First-principles data

Q: What does r2SCAN+rVV10 give for hydroxylated monoclinic ZrO2 (-111) slab, 4.5 bridging OH per nm², 4.5 OH per nm² replaced by Cl (1.33 nm² surface cell)?
A: The VBM of the upper half of the slab vs. vacuum is -7.60 eV and the lowest empty level of the top half of the slab, measured from vacuum is -3.71 eV.

Task: estimate the HSE06//r2SCAN+rVV10 result for fluorinated MgO(111), with 13.1 bridging F per nm² (0.92 nm² surface cell).
Answer: VBM of the upper half of the slab vs. vacuum -8.96 eV and lowest empty level of the top half of the slab, measured from vacuum -1.81 eV